First-principles data

cyclo[CCCH2CH2CCCH2CH] adsorbed on Ir(100) was studied in rev-vdW-DF2, where its d(C_ads–Ir_surf), shortest equals 2.08 Å and its longest carbon-carbon bond length in the adsorbate equals 1.59 Å.